DFT results

With HSEsol, we obtain for the (0 0 1) face of PtAu4Ag4 intermetallic (space group #139) (6.2 Å thick film) (remark: doubtful: it includes the strain energy of another functional's geometry) a specific surface energy of 1.24 J/m2. Calculations on the (1 1 0) face of Mg8La intermetallic (space group #139) (13.6 Å thick film) with HSE06 (remark: doubtful: it includes the strain energy of another functional's geometry) yield a specific surface energy of 0.76 J/m2. With PBEsol+D3, we obtain for the (1 0 0) face of indium aluminum arsenide (InAl2As3) (space group #31) (12.3 Å thick film) (remark: doubtful: it includes the strain energy of another functional's geometry) a specific surface energy of 0.87 J/m2. Calculations on the (11-20) face of scandium zirconium tin carbide (ScZrSnC) (space group #186) (8.3 Å thick film) with HSE06 (remark: doubtful: it includes the strain energy of another functional's geometry) yield a specific surface energy of 1.94 J/m2. Calculations on the (1 0 1) face of tantalum niobium silicide (TaNb2Si2) (space group #127) (12.3 Å thick film) with SOGGA (remark: doubtful: it includes the strain energy of another functional's geometry) yield a specific surface energy of 2.90 J/m2. With PET-OMAD-S (machine-learned potential), we obtain for the (0 0 1) face of Rh2Ga5 intermetallic (space group #15) (10.7 Å thick film) a specific surface energy of 1.15 J/m2. With PBEsol, we obtain for the (001) surface of B19 VPt (space group Pmma) (4.7 Å film) a specific surface energy of 2.26 J/m2. With WC, we obtain for the (010) surface of wolframite-type MgMoO4 (space group P2/c) (17.1 Å film) (remark: doubtful: it includes the strain energy of another functional's geometry) a specific surface energy of 0.63 J/m2. With PBEsol, we obtain for the (110) surface of MnAl (space group Pm-3m) (6.2 Å film) a specific surface energy of 2.04 J/m2. Calculations on the (0 0 1) face of niobium chromium telluride (NbCrTe5) (space group #11) (20.1 Å thick film) with PET-OMat-S (machine-learned potential) yield a specific surface energy of 0.28 J/m2. With HSE06, we obtain for the (1 0 0) face of TiMo2Ga2 intermetallic (space group #127) (16.7 Å thick film) (remark: doubtful: it includes the strain energy of another functional's geometry) a specific surface energy of 2.92 J/m2. Calculations on the (111) surface of Ca6Mg2O (space group Fm-3m) (17.5 Å film) with r²SCAN yield a specific surface energy of 0.66 J/m2. Calculations on the (1 0 0) face of titanium germanide (Ti3Ge2) (space group #127) (6.7 Å thick film) with MS0 (remark: doubtful: it includes the strain energy of another functional's geometry) yield a specific surface energy of 2.40 J/m2. Calculations on the (1 0 0) face of LaYSbO2 (space group #107) (7.8 Å thick film) with r²SCAN yield a specific surface energy of 0.93 J/m2. With PBEsol+D3, we obtain for the (1 0 0) face of lithium barium arsenide (Li2BaAs2) (space group #139) (13.5 Å thick film) (remark: doubtful: it includes the strain energy of another functional's geometry) a specific surface energy of 1.05 J/m2. Calculations on the (1 1 1) face of SrTl3 intermetallic (space group #221) (14.1 Å thick film) with vdW-DF3-opt1 (remark: doubtful: it includes the strain energy of another functional's geometry) yield a specific surface energy of 0.54 J/m2.